RPBE gives the (0001) surface of PtHg (space group P6/mmm) (remark: on the Pt3Hg side of (0001), next to Hg and Pt) a RPBE dissociative adsorption energy of O2 (adjacent fragments) of 0.50 eV.